Computed values

Task: estimate the r²SCAN result for the (010) face of Ta2WMo2 (space group No. 42) (4.6 Å thick film).
Answer: E_surf 2.9 J m⁻²

Q: What does GGA-PBEsol give for the (010) face of ordered Sr0.5Ca0.5O2 (space group No. 12) (7.1 Å thick film)?
A: The E_surf is 0.7 J m⁻².

Q: What does HSE give for the (10-11) face of AlP3 (space group No. 166) (10.2 Å thick film) (remark: doubtful: it includes the strain energy of another functional's geometry)?
A: The E_surf is 0.5 J m⁻².

Q: What does r2SCAN+SOC give for the (010) face of Hf3Zr6N (space group No. 36) (8.4 Å thick film)?
A: The E_surf is 1.9 J m⁻².

Q: What does SOGGA give for the (10-10) surface of BeZn2STe2 (space group P63mc) (6.9 Å film)?
A: The E_surf is 0.3 J m⁻².

Q: What does GGA-PBEsol give for the (100) surface of YGa4 (space group Imma) (6.6 Å film)?
A: The E_surf is 1.0 J m⁻².

Q: What does r2SCAN+SOC give for the (100) face of Ta3Mo (space group No. 51) (9.2 Å thick film)?
A: The E_surf is 2.7 J m⁻².

Task: estimate the HSE12 result for the (11-20) face of ordered ZnS0.2Se0.6Te0.2 (space group No. 160) (8.0 Å thick film) (remark: doubtful: it includes the strain energy of another functional's geometry).
Answer: E_surf 0.3 J m⁻²

Task: estimate the rev-vdW-DF2 result for the (101) face of Pd3CuIn2 (space group No. 123) (9.2 Å thick film) (remark: doubtful: it includes the strain energy of another functional's geometry).
Answer: E_surf 1.5 J m⁻²

Q: What does MACE-MPA-0 (machine-learned potential) give for the (110) face of Hf5Pd3 (space group No. 123) (4.6 Å thick film)?
A: The E_surf is 1.6 J m⁻².

Q: What does r²SCAN give for the (001) surface of UMn4P2 (space group P42/mnm) (7.1 Å film) (remark: doubtful: it includes the strain energy of another functional's geometry)?
A: The E_surf is 1.5 J m⁻².

Q: What does LDA give for the (100) face of AgZnAsO4 (space group No. 82) (7.5 Å thick film) (remark: doubtful: it includes the strain energy of another functional's geometry)?
A: The E_surf is 0.8 J m⁻².

Task: estimate the r²SCAN result for the (010) surface of Sr2MgPt2Sn3 (space group Cm) (11.1 Å film).
Answer: E_surf 1.0 J m⁻²

Q: What does SevenNet-0 (machine-learned potential) give for the (001) face of Nb2Mo (space group No. 139) (14.6 Å thick film)?
A: The E_surf is 2.8 J m⁻².

Q: What does SevenNet-l3i5 (machine-learned potential) give for the (010) surface of Ti2WMoC4 (space group C2/m) (6.1 Å film)?
A: The E_surf is 2.7 J m⁻².

Q: What does r²SCAN give for the (100) face of ZrTa2WC4 (space group No. 119) (8.9 Å thick film)?
A: The E_surf is 1.5 J m⁻².